With rev-vdW-DF2, we obtain for AlH2I adsorbate on Ni2Al3(10-11), Al-terminated (remark: this method missed its lab check on binding energies) a harmonic Gibbs free energy of adsorption at 10 Pa and 200 °C of -1.22 eV, a harmonic Gibbs free energy of adsorption at 10 Pa and 300 °C of -0.96 eV and a harmonic Gibbs free energy of adsorption at 10 Pa and 400 °C of -0.70 eV.
With optB88-vdW//rev-vdW-DF2, we obtain for atomic Cl adsorbed on Al/Cu-terminated θ-CuAl2(101) (remark: the same calculation in rev-vdW-DF2 missed its lab check on binding energies) a harmonic Gibbs free energy of adsorption at 10 Pa and 200 °C of -2.84 eV, a harmonic Gibbs free energy of adsorption at 10 Pa and 300 °C of -2.64 eV and a harmonic Gibbs free energy of adsorption at 10 Pa and 400 °C of -2.44 eV.
Calculations on CH3CH(CH3)NCHCHNC(CH2)CH3 adsorbed on the NiSi (010) facet terminated by nickel and silicon (b axis shortest, c axis longest) with r²SCAN+rVV10//rev-vdW-DF2 (remark: the same calculation in rev-vdW-DF2 missed its lab check on binding energies) yield a harmonic Gibbs free energy of adsorption at 10 Pa and 200 °C of -3.03 eV, a harmonic Gibbs free energy of adsorption at 10 Pa and 300 °C of -2.68 eV and a harmonic Gibbs free energy of adsorption at 10 Pa and 400 °C of -2.33 eV.
With rev-vdW-DF2, we obtain for adsorbed CH3OH on Ir(100) (remark: this method missed its lab check on binding energies) a harmonic Gibbs free energy of adsorption at 10 Pa and 200 °C of 0.44 eV, a harmonic Gibbs free energy of adsorption at 10 Pa and 300 °C of 0.67 eV and a harmonic Gibbs free energy of adsorption at 10 Pa and 400 °C of 0.90 eV.